Calculated properties

crystal	system	method	remark	energy relative to its polar form at 2 V/nm [meV per 10-atom cell]
a CuInP2S6-type monolayer of AgBiP2Se6 at the transition state of uniform reversal with its dipole opposite to the polar form's	the polar form is taken with its dipole pointing up, in an applied vertical field D/ε0, positive upward, atoms held fixed	r2SCAN+rVV10	not checked against measurements	4.99
CuInP2S6-type monolayer of CuGaP2Se6 at the transition state of uniform reversal with its dipole like the polar form's	dipole-up polar phase, field D/ε0 applied out of plane, upward positive, no ionic relaxation	PBEsol	not checked against measurements	41.15